First-principles data

1. NbP₂(0 1 0) (space group C2/m), 9.7 Å thick layer: LDA calculated E_gap 0.00 eV
2. LaCu₂GaSn(1 0 0) (space group P4/nmm), 10.9 Å thick layer: HISS calculated E_gap 0.00 eV
3. SrWO₄, (010)-oriented slab, about 12 Å thick, orientation given in the ordered crystal's axes, with selenium in place of the outermost oxygen: HISS calculated E_gap 2.41 eV
4. Sr₄AlGaTe₈ (space group Pm): r2SCAN calculated E_gap 0.00 eV